| compound | system | theory | remark | result |
|---|---|---|---|---|
| melt-quenched amorphous Ni-Fe-Ta-P (30 at.% Fe, 20 at.% Ta and 18 at.% P, balance Ni) | - | r²SCAN | a learned potential made the glass | density ρ 10.236 g/cm3; average coordination number 12.04; avg. bond length 2.603 Å; formation energy per atom -0.237 eV atom⁻¹ |
| glassy SiO2 | Cl_i, avg. over sites | HSE06 | this method failed its lab check; a learned potential made the glass; HSE06 spreads holes too much in silica | (+/0) defect level above the top of the valence band 1.70 eV; donor ionization energy (+/0) 5.79 eV; acceptor ionization energy (0/-) 3.41 eV; (0/-) defect level below the bottom of the conduction band 4.08 eV |
| glassy La2Hf2O7 | Ta_Hf | HSE06 | this method failed its lab check; a learned potential made the glass | std. dev. of the +1/0 charge transition level (above VBM, over sites) 0.23 eV; std. dev. of the 0/-1 charge transition level (above VBM, over sites) 0.26 eV; std. dev. of the +1/-1 charge transition level (above VBM, over sites) 0.15 eV |
| amorphous In54Sn31Zr15 oxide | - | r2SCAN+rVV10 | a learned potential made the glass | harmonic heat capacity at 100 K 0.163 J/g·K; harmonic heat capacity at 150 K 0.241 J/g·K; harmonic heat capacity at 200 K 0.301 J/g·K; harmonic heat capacity at 250 K 0.345 J/g·K; harmonic heat capacity at room temperature 0.377 J/g·K; harmonic heat capacity at 400 K 0.416 J/g·K |